{"formula": "monoclinic SrCF", "sg": "C2/m, #12", "xc": "DFT-r2SCAN", "low-frequency dielectric constant": 7.3}
{"formula": "monoclinic Ga₂CuLiSe₂S₂", "sg": "C2, #5", "xc": "DFT-PBEsol", "remark": "doubtful", "low-frequency dielectric constant": 10.3}
{"formula": "monoclinic lithium triniobate (LiNb₃O₈)", "sg": "Cm, #8", "case": "at 2 GPa", "xc": "DFT-r2SCAN", "low-frequency dielectric constant": 26.6, "expt.": "LiNb3O8 (P21/c) at ambient pressure: static permittivity = 34 (ceramic, at microwave frequency)"}
{"formula": "Y2OH4", "sg": "R-3m", "xc": "DFT-r2SCAN", "low-frequency dielectric constant": 19.5}
{"formula": "rhombohedral barium titanate", "sg": "R3m, #160", "case": "+2.25% uniaxial strain along [11-20]", "xc": "DFT-r2SCAN", "remark": "doubtful: two programs disagree under PBEsol", "low-frequency dielectric constant": 97.1, "expt.": "unstrained BaTiO3 (trigonal, R3m): static permittivity = 500 (173 to 203 K, approximate, below 1e8 Hz)"}
{"formula": "monoclinic SnRb₂Cl₂Br₄", "sg": "C2/m, #12", "xc": "DFT-PBEsol", "low-frequency dielectric constant": 8.1}
{"formula": "rhombohedral ScCsO₂", "sg": "R3̄m, #166", "xc": "DFT-PBEsol", "low-frequency dielectric constant": 26.0}
{"formula": "Na4ZnAs2", "sg": "R-3m", "xc": "DFT-PBEsol", "remark": "doubtful", "low-frequency dielectric constant": 10.3}
{"formula": "rhombohedral lanthanum zinc titanate (La₂ZnTiO₆)", "sg": "R3̄, #148", "xc": "DFT-PBEsol", "low-frequency dielectric constant": 116.9, "expt.": "La(Zn0.5Ti0.5)O3 (alloy, P21/c): static permittivity = 34 (ceramic, at microwave frequency)"}
{"formula": "monoclinic Zn₅MgS₂Se₄", "sg": "Cm, #8", "case": "-1.5% uniaxial strain along [001]", "xc": "DFT-PBEsol", "low-frequency dielectric constant": 9.2}
{"formula": "Rb2Mg2PSb", "sg": "P4mm", "xc": "DFT-PBEsol", "remark": "doubtful", "low-frequency dielectric constant": 12.3}
{"formula": "FrAuS", "sg": "Cmcm", "xc": "r2SCAN+D3(BJ)-ATM", "low-frequency dielectric constant": 7.7}
{"formula": "BaSr3CaO5", "sg": "Cm", "xc": "DFT-r2SCAN", "low-frequency dielectric constant": 48.2}
{"formula": "wurtzite gallium phosphide", "case": "+1.5% biaxial strain in the (11-20) plane, other dimensions held", "xc": "DFT-PBEsol", "remark": "doubtful", "low-frequency dielectric constant": 12.7, "expt.": "unstrained GaP (F-43m): static permittivity = 11 (298 K)"}
{"formula": "K2HfTeO6", "sg": "Fm-3m", "case": "+2.4% uniaxial strain along [001]", "xc": "r2SCAN+D3(BJ)", "low-frequency dielectric constant": 17.7}
{"formula": "triclinic Au₂InAsS₄", "sg": "P1, #1", "case": "at 6 GPa", "xc": "DFT-PBEsol", "remark": "doubtful", "low-frequency dielectric constant": 23.3}